Simulation summary

Al3As2Sb in Imm2, -1% uniaxial strain along [010]; MACE-MPA-0 (machine-learned potential); energy relative to the unstrained structure: 0.682 meV/atom; uniaxial stress (+ tensile, − compressive): -0.870 GPa
intermetallic TiV2Ir5 in Ibam; PBE; mean atomic volume: 14 A^3/atom
KBaZrNbO6 in F-43m; MACE-MPA-0 (machine-learned potential); K0: 155 GPa
GaBAsSb in R3m; PBE+D3 (remark: without LO-TO splitting); maximum zone-center phonon frequency (no LO-TO splitting): 597 1/cm
clinopyroxene calcium magnesium metasilicate; PBE0; theoretical electronic band gap: 7.8 eV
mercury zinc selenide (HgZnSe2) in P-4m2; HSE06; theoretical electronic band gap: 0.9 eV
MnPtNi in P3m1; PBEsol (remark: not the ground state; doubtful); average DOS within approximately ±0.2 eV of the Fermi level: 1.186 states/eV per atom
FeCoPtNi in Pmmm, -0.8% biaxial strain in the (001) plane; PW91; mean atomic volume: 12 A^3/atom